Calculated properties

Crystal, System, Method, Remark, Result
a-InGaZnO4, "Zn atom (bonded to 5 O; to 4 O without the defect; 3.74 Å from the defect) at an O vacancy (charge +2; the missing O was bonded to 1 In and 2 Ga; nearest metals Ga at 1.9 Å, Ga at 2.2 Å, In at 2.3 Å, Zn at 2.8 Å and Zn at 2.9 Å)", DFT (r2SCAN), such values missed their lab check; a learned potential made the glass, quadrupole coupling C_Q of ⁶⁷Zn 7.8 MHz; field-gradient asymmetry η 0.78
amorphous Ga-Zn oxide (Ga:Zn = 1:5), "Zn atom (bonded to 4 O at 1.94 to 2.08 Å), defect-free, quenched sample 2", DFT (r2SCAN), such values missed their lab check; a learned potential made the glass, quadrupole coupling C_Q of ⁶⁷Zn 22.5 MHz; field-gradient asymmetry η 0.23
amorphous In-Zn-O with In:Zn = 1:1, "Zn atom (neighbours O at 1.96, 1.97 and 1.98 Å; H at 1.76 Å; nearest metal Zn at 2.76 Å; 1.76 Å from the defect) at an O vacancy holding one H (charge +1; as H on metal; the missing O was bonded to 1 In and 3 Zn; nearest metals Zn at 1.7 Å, In at 2.2 Å, Zn at 2.4 Å, Zn at 2.5 Å and In at 3.3 Å)", LAK on r²SCAN geometries, such values missed their lab check; a learned potential made the glass, quadrupole coupling C_Q of ⁶⁷Zn 10.6 MHz; field-gradient asymmetry η 0.68
amorphous In-Zn-O with In:Zn = 1:3, "Zn atom (bonded to 4 O; 3.41 Å from the defect) at an O vacancy holding two H (charge +2; as one H on metal and a hydroxyl; the missing O was bonded to 2 In and 2 Zn; nearest metals Zn at 1.8 Å, Zn at 2.3 Å, In at 2.5 Å, In at 2.6 Å and Zn at 2.8 Å)", HSE06 on r²SCAN geometries, such values missed their lab check; a learned potential made the glass, quadrupole coupling C_Q of ⁶⁷Zn 36.0 MHz